•Si≡O_3 centre near the Si(001)/SiO2 interface (model 4), 3.3 Å into the a-SiO2 from interface 1 / TASK (remark: one site in one model; its depth differs with its charge; the same calculation in HSE06 missed its lab check) / defect level (+1/0) above E_V of silicon 0.48 eV
an O vacancy near the interface of HfSiO4 on Si(001), 0.4 Å into the amorphous HfSiO4 from interface 1, the upper (001) face of Si against HfSiO4, at a site bonded to 1 Hf + 1 Si / HISS (remark: one site in one model; a metastable level in HSE06; a lower structure may be missing; the same calculation in HSE06 missed its lab check) / defect level (+2/+1) above E_V of silicon 0.10 eV